{"compound": "NiCu8Au2", "space_group": "C2/m", "method": "r2SCAN", "ρ × λ (worst axis) [×10⁻¹⁶ Ω m²]": 9.06}
{"compound": "Zr6IrPd", "space_group": "I4/mmm", "method": "r2SCAN", "ρ × λ (worst axis) [×10⁻¹⁶ Ω m²]": 16.9}
{"compound": "SrCu2Ga", "space_group": "R-3m", "method": "r2SCAN", "ρ × λ (worst axis) [×10⁻¹⁶ Ω m²]": 47.3}
{"compound": "YSc", "space_group": "Pmma", "method": "r2SCAN", "ρ × λ (worst axis) [×10⁻¹⁶ Ω m²]": 32.1, "current spin polarization [%]": 1}